DFT results

HISS gives Pd4Co4Si3Ge (I4mm, tetragonal) (fixed Pd4Pt4Si3Ge cell) an electronic DOS in a window of about ±0.4 eV centered on the Fermi energy of 0.344 states/eV per atom, a spin polarization around the Fermi energy of -9.75 % and a maximum spin magnetic moment on a single atom of 1.702 μ_B. v2-sregTM gives the Fe-Ru-Cu compound Fe2Ru9Cu (P4/mmm, tetragonal) ((001) plane strained biaxially by +1.5%) an electronic DOS in a window of about ±0.4 eV centered on the Fermi energy of 1.111 states/eV per atom, a spin polarization around the Fermi energy of -0.73 % and a maximum spin magnetic moment on a single atom of 1.833 μ_B. GGA-PBEsol predicts that TiSiGe (P2/c, monoclinic) ((010) in-plane biaxial strain of -4.5%, no out-of-plane cell relaxation) has an electronic DOS in a window of about ±0.4 eV centered on the Fermi energy of 0.359 states/eV per atom, an elastic strain energy of 70.96 meV/atom and an avg. in-plane stress (+ = tension) of -19.35 GPa. HISS predicts that HfZr2Pt4Ge4 (hafnium zirconium platinum germanide) (Immm, orthorhombic) (fixed HfZr2Ni4Ge4 cell) has an electronic DOS in a window of about ±0.4 eV centered on the Fermi energy of 0.162 states/eV per atom. HSE gives Hf4CO (Pmmm) an electronic DOS in a window of about ±0.4 eV centered on the Fermi energy of 0.332 states/eV per atom. LDA gives the Nb-Rh-Pt-Pd compound NbRhPtPd (P4mm, tetragonal) an electronic DOS in a window of about ±0.4 eV centered on the Fermi energy of 0.927 states/eV per atom. LDA predicts that the Sr-Mg-Ga-Sn compound Sr4Mg4Ga3Sn (Pm, monoclinic) has an electronic DOS in a window of about ±0.4 eV centered on the Fermi energy of 0.609 states/eV per atom. GGA-PBEsol predicts that In8NAs4Sb3 (R3m, rhombohedral) has an electronic DOS in a window of about ±0.4 eV centered on the Fermi energy of 0.110 states/eV per atom.